DFT results

Within r2SCAN+rVV10//rev-vdW-DF2, NH3 adsorbed on Mo(110) precovered with 8.0 O per nm² (1.12 nm² cell) (remark: the same calculation in rev-vdW-DF2 missed its lab check on clean surfaces) is found to have an E$_{ad}$ (negative = bound) of -1.24 eV and a change in adsorption energy relative to the clean surface (positive = weaker binding) of -0.03 eV.
Within RPBE-D3//r2SCAN+rVV10, CF$_3$COOH-adsorbed hydroxylated α-Al$_2$O$_3$ (0001) surface, 15.3 bridging OH groups/nm² (adsorbed without dissociation, 0.73/nm²) (remark: not checked against measurements; partly dissociated, with a bond stretched by over 18%) is found to have an energy of adsorption, negative when adsorption is favorable of -1.07 eV.
Within RPBE-D3//r2SCAN+rVV10, acetylacetone (enol) adsorbed on chlorinated monoclinic HfO2(-111), with 2.3 terminal Cl and 6.9 bridging Cl per nm² (adsorbed without dissociation, 0.76/nm²) (remark: not checked against measurements) is found to have an energy of adsorption, negative when adsorption is favorable of -0.49 eV.
CF$_3$COOH on a-SiO$_2$ with 2.1 OSiMe3 and 2.1 OH per nm² (adsorbed without dissociation, 0.69/nm²) was studied in ωB97M-V//r2SCAN+rVV10 (remark: not checked against measurements; one small patch, and a learned potential made the glass; the surface is metastable, as it has a lower form; at best metastable, as a reacted form is lower in r2SCAN+rVV10), where its energy of adsorption, negative when adsorption is favorable equals -0.80 eV.